Computed values

Crystal, Space group, experiment, Functional, Phonon-limited resistivity at 300 K [μΩ cm]
B1 ScP, -, -, r2SCAN, 15.9
rock-salt NbC, Fm-3m, resistivity = 35 μΩ cm (298 K), r2SCAN, 23.3
Ni2ZnGe2, "P-3m1, no. 164", -, r2SCAN, 11.0
LiHf2Al5, "Pbam, no. 55", -, r2SCAN, 9.6
CoIn3, "P42/mnm, no. 136", -, r2SCAN, 43.1